Simulation summary

r2SCAN+rVV10 run on amorphous SiO₂ with 4.1 Si-CH₃ groups/nm², surface Si atom (bonded to 3 O, and to O of the adsorbate; 1.2 Å below the adsorbate-free surface's top heavy atom) beside reacted RuO4 (turned into CH3O4Ru (with CH3 from the slab, on Si)), coverage 0.69 per nm² (remark: one small patch, and a learned potential made the glass; other products may be lower) finished: shortest bond length Si-O = 1.63 Å, longest bond length Si-O = 1.64 Å, bond length Si-O (to the adsorbate) = 1.62 Å